Computed values

With PBEsol, we obtain for K₂NbSbO₆ (Fm3̄m) (remark: without LO-TO splitting) a highest phonon wavenumber at q = 0 (without LO–TO splitting) of 853 cm^-1. Calculations on LaAuZnSb₂ (P3m1) with PET-OMat-S (machine-learned potential) (remark: without LO-TO splitting) yield a highest phonon wavenumber at q = 0 (without LO–TO splitting) of 167 cm^-1. With r2SCAN, we obtain for MgCdHgS₃ (Imm2) (remark: without LO-TO splitting) a highest phonon wavenumber at q = 0 (without LO–TO splitting) of 346 cm^-1. Calculations on K₂HgSe (Fm3̄m) with vdW-DF (remark: without LO-TO splitting) yield a highest phonon wavenumber at q = 0 (without LO–TO splitting) of 137 cm^-1. With r2SCAN, we obtain for Cd6SeTe5 (P3m1) (remark: without LO-TO splitting) a highest phonon wavenumber at q = 0 (without LO–TO splitting) of 184 cm^-1. Calculations on Na2BiOF5 (I4mm) with PBEsol (remark: without LO-TO splitting) yield a highest phonon wavenumber at q = 0 (without LO–TO splitting) of 662 cm^-1. With PBEsol+D3, we obtain for Cl₃F (Cmc2₁) (remark: without LO-TO splitting) a highest phonon wavenumber at q = 0 (without LO–TO splitting) of 516 cm^-1. Calculations on WC-type niobium mononitride (-3% [112̄0] uniaxial strain) with PET-OMat-S (machine-learned potential) (remark: without LO-TO splitting) yield a highest phonon wavenumber at q = 0 (without LO–TO splitting) of 546 cm^-1. With HSE06+D3, we obtain for SiBr2Cl (C2/m) (remark: without LO-TO splitting) a highest phonon wavenumber at q = 0 (without LO–TO splitting) of 593 cm^-1. With PBEsol, we obtain for TiWIrAl₃ (Amm2) (remark: without LO-TO splitting) a highest phonon wavenumber at q = 0 (without LO–TO splitting) of 381 cm^-1. With PBEsol, we obtain for ScZrSnN (P3̄m1) (remark: without LO-TO splitting) a highest phonon wavenumber at q = 0 (without LO–TO splitting) of 528 cm^-1. Calculations on HfZr₂ (P6/mmm) (under biaxial strain of -1% in the (0001) plane) with PBEsol (remark: without LO-TO splitting) yield a highest phonon wavenumber at q = 0 (without LO–TO splitting) of 172 cm^-1.